formula; space group; case; theory; remark; result
CdZn4Te5; P3m1; negative charge carriers (e⁻); HSE06 + spin-orbit coupling; -; "Seebeck coefficient at 600 K and a carrier concentration of 1e+18 cm⁻³ -321 uV/K; Seebeck coefficient at 600 K and a carrier concentration of 1e+19 cm⁻³ -149 uV/K; Seebeck coefficient at 600 K and a carrier concentration of 1e+20 cm⁻³ -76 uV/K"
Ba2InSbS5; Cmc2_1; negative charge carriers (e⁻); r2SCAN + spin-orbit coupling; -; "Seebeck coefficient at 600 K and a carrier concentration of 1e+18 cm⁻³ -637 uV/K; Seebeck coefficient at 600 K and a carrier concentration of 1e+19 cm⁻³ -439 uV/K; Seebeck coefficient at 600 K and a carrier concentration of 1e+20 cm⁻³ -245 uV/K; Seebeck coefficient at 600 K and a carrier concentration of 1e+21 cm⁻³ -71 uV/K"
Nd2O2Te; I4/mmm; negative charge carriers (e⁻); HSE06 hybrid DFT; -; "Seebeck coefficient at 600 K and a carrier concentration of 1e+18 cm⁻³ -749 uV/K; Seebeck coefficient at 600 K and a carrier concentration of 1e+19 cm⁻³ -550 uV/K; Seebeck coefficient at 600 K and a carrier concentration of 1e+20 cm⁻³ -351 uV/K; Seebeck coefficient at 600 K and a carrier concentration of 1e+21 cm⁻³ -143 uV/K"
Ag2InAlTe4; I-4; p-type transport; HSE06 + spin-orbit coupling; -; "Seebeck coefficient at 600 K and a carrier concentration of 1e+18 cm⁻³ 566 uV/K; Seebeck coefficient at 600 K and a carrier concentration of 1e+19 cm⁻³ 370 uV/K; Seebeck coefficient at 600 K and a carrier concentration of 1e+20 cm⁻³ 190 uV/K; Seebeck coefficient at 600 K and a carrier concentration of 1e+21 cm⁻³ 67 uV/K"
Mg2ZrSnO6; R3; p-type transport; r2SCAN + spin-orbit coupling; The holes are so heavy that they may hop rather than move in bands, which the calculation assumes; "Seebeck coefficient at 600 K and a carrier concentration of 1e+18 cm⁻³ 890 uV/K; Seebeck coefficient at 600 K and a carrier concentration of 1e+19 cm⁻³ 691 uV/K; Seebeck coefficient at 600 K and a carrier concentration of 1e+20 cm⁻³ 493 uV/K; Seebeck coefficient at 600 K and a carrier concentration of 1e+21 cm⁻³ 295 uV/K"
Ba3Sc2MoO9; P-3m1; p-type transport; r2SCAN + spin-orbit coupling; -; "Seebeck coefficient at 600 K and a carrier concentration of 1e+18 cm⁻³ 812 uV/K; Seebeck coefficient at 600 K and a carrier concentration of 1e+19 cm⁻³ 614 uV/K; Seebeck coefficient at 600 K and a carrier concentration of 1e+20 cm⁻³ 416 uV/K; Seebeck coefficient at 600 K and a carrier concentration of 1e+21 cm⁻³ 224 uV/K"
TiS3; P21/m; electrons; HSE06 + spin-orbit coupling; -; "Seebeck coefficient at 600 K and a carrier concentration of 1e+18 cm⁻³ -602 uV/K; Seebeck coefficient at 600 K and a carrier concentration of 1e+19 cm⁻³ -404 uV/K; Seebeck coefficient at 600 K and a carrier concentration of 1e+20 cm⁻³ -213 uV/K; Seebeck coefficient at 600 K and a carrier concentration of 1e+21 cm⁻³ -71 uV/K"
RhAsS4; C2/m; negative charge carriers (e⁻); r2SCAN + spin-orbit coupling; The undoped crystal's own electrons and holes change the coefficient by 10 μV/K or more up to 10¹⁹ per cm³ at 900 K, and the second set's often at heavier doping and lower temperature too. Those values hang on the gap, and on giving electrons and holes the same relaxation time. r2SCAN usually makes a gap too narrow. HSE06 gives these bands a gap of 1.41 eV; "Seebeck coefficient at 600 K and a carrier concentration of 1e+18 cm⁻³ -607 uV/K; Seebeck coefficient at 600 K and a carrier concentration of 1e+19 cm⁻³ -413 uV/K; Seebeck coefficient at 600 K and a carrier concentration of 1e+20 cm⁻³ -240 uV/K; Seebeck coefficient at 600 K and a carrier concentration of 1e+21 cm⁻³ -138 uV/K"